Calculated properties

| Formula | Case | Theory | Remark | Energy of the substitutional W above the most stable state of W there [eV] |
|---|---|---|---|---|
| W diffusion along the coincidence interface of Ru(0001) with Ti(0001) | 16:13 coincidence cell, rotation angle 13.9°, Ti strained by 2.2% and 2.2% | RPBE | the same calculation in r2SCAN missed its lab check; an idealized interface | 0.00 |